First-principles data

Crystal; System; Method; Remark; Result
GaN; Li-vacancy pair (LiGa–VN), total spin moment of 1 μB in the 0 charge state and 0 μB in the -1 charge state, with a metastable structure in the -1 charge state; r2SCAN + one-dimensional multiphonon theory with HSE06 coupling; "one charge is never the lowest (negative U); from an extrapolated curve; near or past the s-wave limit, so it only shows fast capture; such values missed their lab check badly, and real capture can be far faster"; hole capture cross section by direct multiphonon emission at room temperature for the defect in charge state -1 7.6e-14 cm²
beta-Si3N4; Y dopant on a Si site (YSi), N↑ − N↓ equivalent to 2 μB at q = +1 and 1 μB at q = 0; r2SCAN + one-dimensional multiphonon theory with HSE06 coupling; "it has rearranged away from the named sites; one charge would lose its carrier to a band; such values missed their lab check badly, and real capture can be far faster"; hole capture cross section by direct multiphonon emission at room temperature for the defect in charge state 0 3.2e-19 cm²
4H-SiC; interstitial H atom (H_i), N↑ − N↓ equivalent to 0 μB at q = +1 and 1 μB at q = 0; DD-r2SCAN + one-dimensional multiphonon theory with HSE06 coupling; "one charge is never the lowest (negative U); one vibration describes it poorly; such values missed their lab check badly, and real capture can be far faster"; hole capture cross section by direct multiphonon emission at room temperature for the defect in charge state 0 1.4e-16 cm²
ferroelectric orthorhombic HfO2; Ta dopant on a Hf site (TaHf), N↑ − N↓ equivalent to 1 μB at q = 0 and 2 μB at q = -1; DD-r2SCAN + one-dimensional multiphonon theory with HSE06 coupling; such values missed their lab check badly, and real capture can be far faster; direct NMP electron capture cross section, 300 K, charge state 0 9.5e-16 cm²